Simulation summary

With DFT (LDA), we obtain for TaPI (P-6m2) (P-6m2 configuration, 30% heteroatomic pairs) a density of electronic states g(E) within roughly 0.4 eV on either side of the Fermi level of 0.646 states/eV per atom.